First-principles data

According to HSE, the N_i defect in 4H-carborundum [P63mc] (spin state with total moment 1 μB for defect charge 0 and 0 μB for defect charge -1, metastable form of the defect at charge -1) (remark: such barriers missed their lab check, and real ones can be far lower) has a classical electron-capture energy barrier from the crossing of the configuration-coordinate curves, initial charge 0 of 0.00 eV, a Marcus barrier for electron capture in charge state 0 of 0.00 eV and a Marcus-theory energy barrier to hole capture, initial charge -1 of 0.64 eV.